compound; symmetry; case; functional; remark; result
FeCo5; P4/mmm; (101) surface, 14.3 Å film; r2SCAN; -; "density of states within about 0.2 eV of the Fermi level 0.716 states/eV per atom; spin polarisation near the Fermi level -62.69 %; largest spin moment on one atom 3.038 μB"
Li2ThAs2; P-3m1; Se substituting for As, 1 in 18; HSE06; -; "theoretical widest gap near the Fermi level 1.439 eV; theoretical gap between filled and empty levels 0.000 eV"
Al6Cu3NiCo2; P1, triclinic; substitutional Mg impurity at the Cu site (Mg_Cu) (site 2 of 3), on 1 of 9 sublattice sites; HSE06; -; "density of states within about 0.4 eV of the Fermi level 0.188 states/eV per atom; spin polarisation near the Fermi level -13.04 %; largest spin moment on one atom 1.421 μB"
CuZr2Sb3; P-4m2; -; r2SCAN; -; density of states within about 0.4 eV of the Fermi level 0.504 states/eV per atom
Al2Cu3CoHf2; P3m1, trigonal; -; HSE06; -; density of states within about 0.4 eV of the Fermi level 0.379 states/eV per atom
CaY2Al9; R-3m; -; r2SCAN; -; density of states within about 0.4 eV of the Fermi level 0.424 states/eV per atom
Cu4Au5Ge(1 0 1) surface; P4/mmm, tetragonal; 9.2 Å thick film; PBEsol; -; work function 4.62 eV
In5NP4; R3m, rhombohedral; -; PBEsol; -; bulk modulus 72 GPa
ZnBaCO3F2; P63/m, hexagonal; substitutional B impurity at the C site (B_C), 25% B-doped; PBEsol; -; "net spin moment of the cell 0.993 μB; largest spin moment on one atom 0.176 μB"
K2VCl3F; Immm; (010) surface, 12.2 Å film; r2SCAN; not the ground state; ionization energy 3.12 eV
RhTi2C; R-3m, rhombohedral; neutral C vacancy (V_C), simulation box of 28 atoms; HSE06; -; density of states within about 0.4 eV of the Fermi level 0.487 states/eV per atom
Al5Co6Ti; Cmmm, orthorhombic; -; HSE06; -; density of states within about 0.4 eV of the Fermi level 0.412 states/eV per atom
BiO2; Pnna; Ge substituting for Bi (site 1 of 2), 1 in 16; r2SCAN; -; "lattice constant a 5.683 Å; lattice constant b 12.26 Å; lattice constant c 5.134 Å; mean distance from the doped site to its 6 nearest neighbours 2.204 Å; change in volume per atom -0.189 %"
Nb2Ta3N5; P-6m2, hexagonal; substitutional C impurity at the N site (C_N) (next to 6 Nb), 20% C-doped; OFR2; -; density of states within about 0.4 eV of the Fermi level 0.315 states/eV per atom
SrPdTe; I41md; (110) surface, 9.4 Å film; r2SCAN; -; electron affinity 3.03 eV
Ni4Pd3PtSi8; Pm, monoclinic; neutral Si vacancy (V_Si) (site 5 of 6), simulation box of 32 atoms; OFR2; -; density of states within about 0.4 eV of the Fermi level 0.266 states/eV per atom